Simulation summary

Formula	Space group	System	Functional	Remark	Static dielectric constant κ	experiment
rhombohedral lanthanum aluminum oxide	-	-	PBEsol	-	27	static permittivity 23.4 (single crystal, microwave)
AgNCO	R3m	-	r2SCAN	-	6	-
Na$_3$CaYSe$_4$	No. 215	-	PBEsol	-	8	-
ScInAl$_2$O$_6$	No. 8	-	PBEsol	-	20	-
Ti$_2$N$_2$S	No. 36	uniaxial strain ∥ [001]: -2%	PBEsol	-	15	-
CsNa$_2$AsO$_4$	No. 121	-	PBEsol	-	7	-
MgAu$_2$SiS$_2$Se$_2$	No. 5	-	PBEsol	-	12	-
scheelite lutetium niobate	-	-	PBEsol	-	23	LuNbO4 (C2/c): static permittivity 17.4 (ceramic, microwave frequency (GHz))
GaAl$_4$N$_2$As$_3$	No. 119	-	PBEsol	doubtful	15	-
SrCuSeF	No. 129	fixed SrCuSF cell	PBEsol	-	11	-
NaMgAsI6	P312	-	PBEsol	-	13	-
ZnSc$_2$GeN$_4$	No. 121	-	PBEsol	-	12	-
titanium orthosilicate (TiSiO$_4$)	No. 65	-	PBEsol	doubtful	103	Ti0.5Si0.5O2 (alloy): static permittivity 23 (sol-gel film calcined at 600 C, 0.5 kHz to 13 MHz, approximate)
4H-zinc(II) sulfide	-	uniaxial strain ∥ [0001]: +2%	PBEsol	-	9	unstrained ZnS (phase not stated): static permittivity 8.3 (bulk value)
weberite-type La$_3$NbO$_7$	No. 62	biaxially strained by -2.4% in the (100) plane	PBEsol	-	43	-
ScIn2YN4	Pmm2	-	PBEsol	-	12	-
PbSi$_4$O$_9$	No. 5	-	PBEsol	-	13	-
Ba$_2$HgSe$_2$F$_2$	No. 115	-	PBEsol	doubtful	15	-
NaScBi$_2$O$_6$	No. 146	-	PBEsol	doubtful	22	-
C$_4$F$_4$S$_3$	No. 2	-	r2SCAN+D3(BJ)	-	3	-
Zr$_4$N$_2$O$_5$	No. 108	biaxially strained by -1% in the (110) plane	r2SCAN	-	26	-
ordered Ga$_{0.25}$Al$_{0.75}$Sb	No. 215	-	PBEsol	doubtful	15	-
lutetium scandate (LuScO$_3$)	No. 161	-	r2SCAN	-	17	-
InGaCdO$_4$	No. 160	-	PBEsol	doubtful	12	-